Computed values

Zr2Cu2In (space group P42/mnm), (111) surface / r2SCAN / surface energy 1.84 J/m2
CuBSeS (space group No. 9) / HSE06 / volume 15.5 Å³/atom
Mg2ZnO3 (space group No. 71) / r2SCAN / formation energy -2.50 eV/atom
YSb7(PO4)8 (space group No. 8) / G0W0 with spin-orbit coupling / calculated band gap 6.17 eV
MgBeSn2As4 (space group No. 82), (112) facet / r2SCAN+rVV10 (remark: may be polar) / surface energy 0.96 J/m2
BaPbO2 (space group No. 15) / r2SCAN / distance from the electrons' edge to the other spin's 0.00 eV / electrons' distance to the next band at their edge 1.40 eV / holes' least distance to the next band, among the states near their edge 0.33 eV / hole mass in the lightest direction 0.58 mₑ / hole mass in the heaviest direction 3.77 mₑ / distance from the holes' edge to the other spin's 0.00 eV
olivine-type dicalcium germanate / r2SCAN+U / bulk modulus 93 GPa
Ti8W2Ir (space group No. 12), (51-1) facet / r2SCAN / surface energy 2.27 J/m2
Sc2W3Si4 (space group No. 62) / r2SCAN / volume 15.5 Å³/atom
Lu2Co3Al (space group No. 166), (01-12) facet / r2SCAN / surface energy 1.78 J/m2
Ba24HoSc23O60 (space group Pm) / r2SCAN (remark: 4f moments left out) / magnetic moment 0.00 μB/atom
Ti9C2N4 (space group No. 165), isolated Cr solute atom / r2SCAN / heat of solution of Cr 1.14 eV / heat of solution of Cr at saturation 1.14 eV / change of volume by one atom of Cr -3.5 Å³
PbMgO3 (space group R3c), (10-10) surface / r2SCAN / surface energy 1.40 J/m2
KPaO3 (space group No. 221) / r2SCAN / shear modulus 68 GPa / Young's modulus 176 GPa
SbTe2 (space group P-3m1) / vdW-DF-cx / density 6.72 g/cm³ / energy above competing phases 53 meV/atom / states at Fermi level 0.65 per eV per atom
Ca4Ni4Ge3 (space group No. 63), (041) facet, non-spin-polarized / r2SCAN / surface energy 0.98 J/m2